crystal; space group; case; method; remark; result
monoclinic titanium ruthenium oxide TiRuO3; #11; substitutional Cd on the Ti site, 1 out of 8; DFT (r2SCAN); doubtful: the run may have ended in a false, metastable or unconverged electronic or spin state; "total magnetic moment per cell 0.000 μ_B; maximum spin magnetic moment on a single atom 0.603 μ_B"
orthorhombic magnesium cobalt chromium sulfide MgCoCrS4; #74; substitutional Bi on the S site (next to 2 Co, 1 Cr and 1 Mg), 1 out of 16; PBEsol+SOC; doubtful: the moment doesn't fit the electron count, so bands are partly filled on this k-mesh; "total magnetic moment per cell 12.83 μ_B; maximum spin magnetic moment on a single atom 2.949 μ_B; maximum on-site orbital magnetic moment (absolute value) 0.076 μ_B"
K2NiF4-type Ba2SnO4; -; substitutional Co on the Sn site, 1 out of 5; PBEsol+U; -; "total magnetic moment per cell 5 μ_B; maximum spin magnetic moment on a single atom 3.244 μ_B"
dolomite-type BaB2SnO6; -; substitutional Nb on the Sn site, 1 out of 4; revTPSS; -; "total magnetic moment per cell 1 μ_B; maximum spin magnetic moment on a single atom 0.737 μ_B"
rhombohedral B5P2As2Sb; #160; neutral As monovacancy (site 2 of 2), periodic cell with 30 atoms; DFT (PBEsol); doubtful: the moment doesn't fit the electron count, so bands are partly filled on this k-mesh; "total magnetic moment per cell 0.866 μ_B; maximum spin magnetic moment on a single atom 0.075 μ_B"
hexagonal Li3Sb; #194; substitutional Hg on the Li site (9-fold site), 4.17% Hg-doped; r2SCANh; doubtful; "total magnetic moment per cell 0.250 μ_B; maximum spin magnetic moment on a single atom 0.032 μ_B"
MgSiO3 ilmenite; -; substitutional Au on the Si site, 25% Au-doped; DFT (r2SCAN); -; "total magnetic moment per cell 1 μ_B; maximum spin magnetic moment on a single atom 0.379 μ_B"
zircon-type ScVO4; -; substitutional Te on the Sc site, 1 out of 8; DFT (r2SCAN); -; "total magnetic moment per cell 1 μ_B; maximum spin magnetic moment on a single atom 0.708 μ_B"
monoclinic barium magnesium manganese selenide BaMg2MnSe4; #11; neutral Mn monovacancy, periodic cell with 32 atoms; DFT (PBEsol); doubtful: the moment doesn't fit the electron count, so bands are partly filled on this k-mesh; "total magnetic moment per cell 4.235 μ_B; maximum spin magnetic moment on a single atom 3.696 μ_B"
Ge-III; -; substitutional Mn impurity (site 1 of 2), 1 out of 48; r2SCAN+rVV10; -; "total magnetic moment per cell 3 μ_B; maximum spin magnetic moment on a single atom 3.833 μ_B"
palmierite-type Sr3V2O8; -; substitutional Ce on the vanadium site, 1 out of 4; DFT (PBEsol); doubtful; "total magnetic moment per cell 0.125 μ_B; maximum spin magnetic moment on a single atom 0.029 μ_B"
tetragonal barium silver fluoride BaAg2F8; #97; substitutional Zn on the Ag site, 1 out of 6; DFT (r2SCAN); -; "total magnetic moment per cell 1 μ_B; maximum spin magnetic moment on a single atom 0.292 μ_B"
rhombohedral gallium sulfide GaS; #166; substitutional Rh on the Ga site, 1 out of 14; rSCAN; -; "total magnetic moment per cell 2 μ_B; maximum spin magnetic moment on a single atom 1.157 μ_B"
chalcopyrite MgGeP2; -; substitutional Rh on the Ge site, 1 out of 8; DFT (r2SCAN); -; "total magnetic moment per cell 0.997 μ_B; maximum spin magnetic moment on a single atom 0.325 μ_B"
hexagonal ordered MoS0.5Te1.5; #187; substitutional Nb on the Mo site (site 1 of 3), 1 out of 12; DFT (r2SCAN); doubtful; "total magnetic moment per cell 0.154 μ_B; maximum spin magnetic moment on a single atom 0.054 μ_B"
CaCr2Se4; P2/m; Br substituting for Se (4-fold site), 1 in 16; r2SCAN+rVV10; -; "total magnetic moment per cell 25 μ_B; maximum spin magnetic moment on a single atom 3.427 μ_B"